First-principles data

| Compound | Space group | Functional | Result |
|---|---|---|---|
| ordered CaCu<sub>2</sub>Se<sub>0.5</sub>S<sub>1.5</sub> | Cm | DFT-r2SCAN | mean atomic volume 17.7 Å³/atom |
| SnZrSe<sub>2</sub>Te<sub>2</sub> | P3m1 | rSCAN | density of electronic states g(E) within roughly 0.2 eV on either side of the Fermi level 0.148 states/eV per atom |